HISS gives the (10-10) surface of NbCoP [P-62m] (20.8 Å film) a vacuum work function of 3.63 eV. HSE12 gives the (110) surface of CoNi5 [P4/mmm] (6.9 Å film) (remark: doubtful: the run may have ended in a false, metastable or unconverged electronic or spin state) a vacuum work function of 4.07 eV. LDA gives a slab cut parallel to the (101) plane of Ca₂ScPd₃ (approximately 10 Å thick, indexed in the unit cell of the ordered structure) a vacuum work function of 3.52 eV. WC predicts that the (0 1 0) surface plane of Sc₆Cu₅Zn [Cmmm] (film 20.5 angstroms in thickness) has a vacuum work function of 2.86 eV. GGA-PBEsol gives the (1 0 0) surface plane of ZrAsS [Immm] (film 8.9 angstroms in thickness) a vacuum work function of 4.17 eV. HSE predicts that the (11-20) surface of TaRuGe [P-6m2] (4.3 Å film) (remark: doubtful) has a vacuum work function of 4.58 eV. LDA predicts that the (100) surface of YCuBC [P4/nmm] (8.9 Å film) has a vacuum work function of 3.93 eV. HSE predicts that the (1 0 0) surface plane of CaMgCu [Pbcm] (film 11.4 angstroms in thickness) has a vacuum work function of 2.85 eV. LDA predicts that an As atom occupying a S lattice site in a sheet of YZnPS (1 in every 8 substituted) (remark: doubtful) has a vacuum work function of 6.33 eV. HSE12s gives the (1 0 0) surface plane of Mg₂Rh₂Zn [P4/mbm] (film 12.9 angstroms in thickness) a vacuum work function of 3.83 eV. GGA-PBEsol gives the (001) surface of Hf4TiN5 [I4/m] (4.5 Å film) a vacuum work function of 2.87 eV. TM gives the (1 1 0) surface plane of NbRh₂Al [P4/mmm] (film 6.1 angstroms in thickness) a vacuum work function of 4.58 eV.